DFT results

## AlN, silicon–vacancy defect pair (SiAl–VAl), charge +1, spin 3/2, about C1 symmetry, nucleus: Al with 4 N at 1.87 to 1.89 Å, 1.88 Å from the atom with the most spin
DFT-HSE06 results
remark: the ground state is unsure
aluminum-27 nuclear quadrupole coupling eQV_zz/h: -3.32 MHz
η: 0.78
spin-up minus spin-down electron count in the atom's Voronoi cell: 0.001 electrons
s-orbital spin population in the atom's PAW sphere: -0.003 electrons
spin-up minus spin-down p occupation in the atom's PAW sphere: -0.005 electrons
integrated d spin density inside the atomic PAW sphere: 0.004 electrons

## α-Al2O3, calcium–fluorine defect pair (CaAl–FO), charge +2, spin 1, about C1 symmetry, nucleus: Al with 6 O at 1.80 to 2.15 Å, 2.15 Å from the atom with the most spin
r2SCAN on HSE06 geometries results
aluminum-27 nuclear quadrupole coupling eQV_zz/h: -6.91 MHz
spin-up minus spin-down electron count in the atom's Voronoi cell: -0.005 electrons